{"formula": "KB4N4", "sg": "P-6m2", "xc": "r2SCAN+rVV10, for the best-conducting or the mean polarisation", "photon energy at which the interband ε2 reaches 1 for the best-conducting or the mean polarization [eV]": 5.26, "energy ħω_pl of the lowest plasma resonance (highest-conductivity or mean polarisation) [eV]": 1.79}
{"formula": "NdSr3Ge4O12", "sg": "Im-3m", "xc": "r2SCAN+rVV10, for the best-conducting or the mean polarisation", "photon energy at which the interband ε2 reaches 1 for the best-conducting or the mean polarization [eV]": 6.09, "energy ħω_pl of the lowest plasma resonance (highest-conductivity or mean polarisation) [eV]": 1.69}